Simulation summary

formula & case & method & remark & result \\
\hline
Si₀.₅Ge₀.₅(100) surface with OH bound to the Si atom and H to the Ge atom of each dimer, on alternating sides of the row & F atom (in C5H2F6O2; bonded to C; one of 6 alike) of reacted hexafluoroacetylacetone (enol) (inserted into a surface Ge-Si bond), coverage = 0.82/nm2 & r2SCAN+rVV10 & one random arrangement of the alloy; other products may be lower & d(F–C) 1.34 Å; height above the topmost non-hydrogen atom of the adsorbate-free surface 2.6 Å \\
clean (110) surface of tungsten & F atom (bonded to C; one of 3 alike) of intact adsorbed hexafluorobutadiene, coverage = 0.88/nm2 & r2SCAN+rVV10 & at best metastable, as a reacted form is lower & d(F–C) 1.35 Å; height above the topmost non-hydrogen atom of the adsorbate-free surface 3.2 Å \\
hydroxylated monoclinic ZrO2(-111), with 4.5 bridging OH per nm² & F atom (bonded to C; accepting an H bond from O; one of 3 alike) of intact adsorbed hexafluorobutadiene, coverage 0.75 per nm² & r2SCAN+rVV10 & - & d(F–C) 1.39 Å; H···A contact length of the accepted hydrogen bond (D = O) 2.11 Å; height above the topmost non-hydrogen atom of the adsorbate-free surface 1.0 Å \\
Si(111), with one CH3 on each top Si atom & F atom (bonded to C of the surface) of reacted ClF3 (split into ClF (with no bond to the surface), CH3F (with CH3 from the slab, with no bond to the surface) and F (on Si)), coverage 0.87 per nm² & r2SCAN+rVV10 & other products may be lower & interatomic distance of the F-C bond (adsorbate to substrate) 1.41 Å; height above the topmost non-hydrogen atom of the adsorbate-free surface 3.7 Å \\